Within HSE, the V₂GaC(11-20) surface (P6₃/mmc, #194) (d_slab = 7.3 Å) is found to have an average DOS within approximately ±0.2 eV of the Fermi level of 0.379 states/eV per atom. a (110)-oriented cubic CaGa$_2$Mg surface (#225) (d$_{slab}$ = 9.8 Å) was studied in SG4 (remark: doubtful: it includes the strain energy of another functional's geometry), where its surface energy equals 0.8 J m-2. Co substituting for Cu in CaNi3CuB (P6/mmm) (1 in 6) was studied in r2SCAN+rVV10, where its average DOS within approximately ±0.4 eV of the Fermi level equals 0.411 states/eV per atom, its electron spin polarization in an energy window around E$_F$ equals -13.68 %, its cell spin magnetic moment equals 2.112 μB and its maximum site-projected spin moment equals 1.948 μB. Cs2CaCl2I2 (I4/mmm) was studied in GGA-PBEsol, where its cell volume per atom equals 39 Å³ per atom. The (10-10) surface of Ti3Ni3GeSi2 (P-62m) (10.5 Å film) was studied in GGA-PBEsol, where its surface energy equals 2.9 J m-2. Within MACE-MPA-0 (machine-learned potential), a $\mathrm{Zn_{Pt}}$ center (site 2 of 4) in tetragonal NbPt$_9$Zr$_2$ (#123) (sublattice concentration 1/18) is found to have a substitutional energy of 1.1 eV. A $\mathrm{W_{V}}$ center in orthorhombic Mg$_3$V$_2$O$_8$ (magnesium orthovanadate) (#64) (sublattice concentration 1/4) was studied in r²SCAN, where its cell spin magnetic moment equals 1 μB and its maximum site-projected spin moment equals 0.750 μB. Within LDA+SOC, the (001) face of tetragonal VO (vanadium monoxide) (#129) (d$_{slab}$ = 13.4 Å) is found to have a calculated electronic band gap of 0.0 eV. The (101) surface of Rh5AgIn4 (P4/mmm) (9.4 Å film) was studied in r2SCAN+rVV10, where its calculated electronic band gap equals 0.0 eV. a (100)-oriented monoclinic Ag$_2$Pd$_5$ surface (#15) (d$_{slab}$ = 12.3 Å) was studied in r²SCAN, where its average DOS within approximately ±0.2 eV of the Fermi level equals 1.384 states/eV per atom. A neutral $\mathrm{Sb_{Zn}}$ center in trigonal Au$_2$Ca$_3$Sb$_4$Zn$_2$ (#164) (44-atom cell, μ$_i$ = μ$_i$(pure element)) was studied in HSE (remark: doubtful: it includes the strain energy of another functional's geometry), where its E$_{form}$ equals 1.9 eV. Within PBEsol+DMFT, monoclinic P$_2$PdS$_6$ (#5) is found to have a calculated electronic band gap of 1.0 eV. monoclinic HfN$_4$Ti$_5$V$_2$ (#6) was studied in r2SCAN+D3(BJ)-ATM+SOC, where its average DOS within approximately ±0.4 eV of the Fermi level equals 0.525 states/eV per atom. Within GGA-PBEsol, a neutral $\mathrm{Ge_{i}}$ center in monoclinic Ge$_7$Sn (#12) (supercell of 32 atoms) is found to have an average DOS within approximately ±0.4 eV of the Fermi level of 0.184 states/eV per atom. Within r²SCAN, a neutral O vacancy in Ti8C4NO3 (R-3m) (32-atom cell) is found to have an average outward relaxation of the first-neighbor shell around the defect of 0.005 angstrom and a largest displacement of a host atom of 0.040 angstrom. Nb3W4Mo4 (C2/m) was studied in HSE, where its average DOS within approximately ±0.4 eV of the Fermi level equals 0.379 states/eV per atom. Within r²SCAN, a neutral Ir vacancy in MgTiIrRh (F-43m) (32-atom cell, from the pure elements) is found to have an E$_{form}$ of 2.9 eV. monoclinic Se$_2$Te (#5) was studied in rev-vdW-DF2 (remark: doubtful), where its unit cell dimension a equals 7.333 angstrom, its unit cell dimension b equals 4.129 angstrom, its average nearest-neighbor distance ⟨d$_{NN}$⟩ equals 2.570 angstrom and its mean Te–neighbor distance (2 nearest neighbors) equals 2.687 angstrom. Sc4InAl (P-6m2) was studied in MACE-MPA-0 (machine-learned potential) (remark: without LO-TO splitting), where its highest-frequency Γ mode without LO–TO splitting equals 262 cm^-1. tetragonal Au$_4$GaSb$_2$Sn (#139) was studied in DFT-LDA (remark: doubtful: it includes the strain energy of another functional's geometry), where its E$_f$ equals 0.0 eV per atom. Within HSE12s, tetragonal CuGaS$_4$Zn$_2$ (#121) is found to have a directionally averaged hole effective mass (harmonic mean) of 0.574 m0. Within GAM, a $\mathrm{S_{P}}$ center (site 5 of 5) in trigonal As$_3$In$_8$P$_5$ (#156) (sublattice concentration 1/15) (remark: doubtful: it includes the strain energy of another functional's geometry) is found to have a substitutional energy of -0.1 eV. orthorhombic Cr$_3$Mn$_2$RuV$_2$ (#47) was studied in SevenNet-l3i5 (machine-learned potential), where its B$_0$ equals 201 GPa. Within r²SCAN, the (11-20) surface of MgZn3Se3Te (P3m1) (6.2 Å film) is found to have a calculated smallest direct gap of 2.657 eV.